1. Au (Cmcm), substitutional silver impurity, +0.8% equibiaxial strain parallel to (11-20), Ag doping level 12.5%: MS2 (remark: doubtful) electronic density of states near the Fermi level (within about 0.4 eV) 0.278 states/eV per atom
2. InSbTe3 (P-1), indium-site lead, 1 of 6 replaced: DFT (LDA) (remark: doubtful) electronic density of states near the Fermi level (within about 0.4 eV) 0.308 states/eV per atom